Calculated properties

| Crystal | Symmetry | System | Method | Remark | Result | experiment |
|---|---|---|---|---|---|---|
| Hf₃TaSe₈ | - | neutral Ta_Hf defect (site 2 of 2) in a sheet, simulation box of 36 atoms | DFT-HSE06 | - | WF 5.04 eV | - |
| VNb4O12 | P1 | Hf substituting for Nb (site 2 of 4), 1 in 8 | DFT-HSE06 | - | a 5.096 angstrom; b-axis lattice constant 5.522 angstrom; c lattice constant 7.716 angstrom; ⟨dNN⟩ (dopant site, 6-fold coordination) 2.084 angstrom; relative variation of the volume per atom 0.623 % | - |
| trigonal cobalt(II) fluorosulfate | P-3 | - | DFT-HSE06 | - | computed largest eigenvalue gap in the neighborhood of the Fermi level 4.891 eV; computed HOMO-LUMO energy gap ΔEHL 4.891 eV; max. atomic spin moment ms 2.732 Bohr magnetons | - |
| hexagonal Hf₂GaC | P6₃/mmc | - | PET-OMat-S (machine-learned potential) | - | atomic volume 16.5 Å3/atom | - |
| (100)-oriented tetragonal HfZrSn₂S₈ surface | I-4m2 | 12.5-Å-thick slab | DFT-r2SCAN | - | specific surface energy 0.32 J/m2 | - |
| cubic Ba₄Pd₃ | I-43d | neutral Baᵢ defect, simulation box of 28 atoms | BEEF-vdW | - | electronic density of states near the Fermi level (within about 0.4 eV) 0.628 states/eV per atom | - |
| Hf₂CoNi₆ | - | thin film exposing the (001) face, roughly 12 angstroms thick, using the ordered phase's crystallographic axes | WC | - | WF 4.72 eV | - |
| palmierite-type Ba₃Nb₂O₈ | - | Ge_O defect (2-fold site), substitution level 1/32 | TASK | - | net μ_spin per cell 1.997 Bohr magnetons; max. atomic spin moment ms 0.694 Bohr magnetons | - |
| Ta6NbCo6 | R-3m | (10-11) surface, 12.6 Å film | DFT-HSE06 | doubtful: it includes the strain energy of another functional's geometry | specific surface energy 3.25 J/m2 | - |
| (001)-oriented monoclinic Ta₂Nb₉ surface | C2/m | 6.2-Å-thick slab | DFT-r2SCAN | - | WF 3.72 eV | - |
| wurtz-stannite copper zinc silicon sulfide | - | - | WC | - | computed largest eigenvalue gap in the neighborhood of the Fermi level 1.570 eV; computed HOMO-LUMO energy gap ΔEHL 1.570 eV | band gap 3.04 eV (orthorhombic, wurtzite-derived) |
| thulium | - | thin film exposing the (001) face, ~8 Å thick, outermost Tm replaced by Y | DFT-PBEsol | - | mean NN distance 3.395 angstrom; thickness d from the bottommost to the topmost atom 4.579 angstrom; first-neighbor distance from a substitutional site to the film's host atoms 3.395 angstrom | - |